First-principles data

When the (11-20) CoPd3 surface [#166] (film thickness 5.4 Å) is calculated with GAM, the density of states within about 0.2 eV of the Fermi level is 1.292 states/eV per atom, the spin polarisation near the Fermi level is -71.71 % and the largest spin moment on one atom is 2.214 μB.
We ran PET-OMat-S (machine-learned potential) on Al3Ga2Mg3Pd [#189] (remark: without LO-TO splitting) and found that its highest zone-center phonon is 279 cm-1.
We ran GGA-PBEsol on a neutral vacant Al site (VAl) (site 3 of 4) in Al4In2N3P3 [#156] (periodic cell with 48 atoms) (remark: doubtful) and found that its net spin moment of the cell is 0.392 μB and its largest spin moment on one atom is 0.038 μB.
We ran GGA-PBEsol on the (10-10) As2CuZr6 surface [#189] (film thickness 6.4 Å) and found that its density of states within about 0.2 eV of the Fermi level is 1.506 states/eV per atom.
We ran r2SCAN+rVV10 on a Pb atom occupying an In lattice site (PbIn) (site 4 of 6) in AlIn6Sb7 [#8] (substituted fraction x = 1/18) and found that its substitution energy is 1.14 eV.
When Cu6S4SeTe3V2 [#8] is calculated with PET-MAD-S 1.6 (machine-learned potential), the shear modulus (Hill average) is 22.89 GPa, the Young's modulus (Hill average) is 58.11 GPa, the highest zone-centre vibration of the computed cell is 428.8 cm⁻¹, the energy of mixing from Cu3VS2Te2 and Cu3VS2Se2 in the Cmm2 structure is -0.008 meV/atom, the Poisson's ratio (Hill average) is 0.269 and the longitudinal speed of sound in a polycrystal is 3.792 km/s.
We ran r2SCAN+SOC on Ba substituting for Y in AlB2-type YB2 [P6/mmm] (1 in 8) and found that its substitution energy is 4.86 eV.
When AsC2Hf4In [#187] is calculated with r2SCAN+SOC, the density of states within about 0.2 eV of the Fermi level is 0.367 states/eV per atom.
We ran DFT-LDA on the (010) CdS3SeZn3 surface [#8] (film thickness 9.8 Å) and found that its electron affinity is 4.28 eV.
When GaIn3S3Se [#6] is calculated with r2SCAN+rVV10, the calculated widest gap near the Fermi level is 1.541 eV and the calculated gap between filled and empty levels is 1.541 eV.
When the (100) NbRu2Ta2W surface [#65] (film thickness 6.7 Å) is calculated with HISS, the work function is 4.81 eV.
When a Zn atom occupying an Ag lattice site (ZnAg) in AgGa2LiS4 [#82] (substituted fraction x = 1/4) is calculated with r²SCAN, the lattice constant a is 5.648 Å, the lattice constant c is 10.41 Å, the mean distance from the doped site to its 4 nearest neighbours is 2.371 Å and the change in volume per atom is 0.108 %.